substitutional Ru on Al sites at the RuAl(110)/O-terminated α-quartz SiO2(0001) coincidence interface, antisite coverage of 1 per 1.26 nm², lattice matching 10:6 (surface cells), θ = 0°, ε(SiO2) = 1.1%, -1% by DFT (r2SCAN) (remark: not checked against measurements; an idealized interface, with no sites tried inside the SiO2; the partner has distorted; the host has moments that may be an artifact; the interface was relaxed in a higher electronic state; the conductor would break within itself first; the fracture surfaces are metastable; the bare oxygen-rich face may have a lower form) => antisite segregation energy to the free RuAl fracture surface relative to a substitutional site in bulk RuAl (negative if bound) -0.34 eV